Mg3CdTe4 [P-43m], N replacing Te (N_Te), ordered phase of the alloy by DD-RSH-CAM -> nearest-neighbor N-Mg distance (charge state -1) 2.03 Å, off-center distance of the N dopant, charge state -1 0.08 Å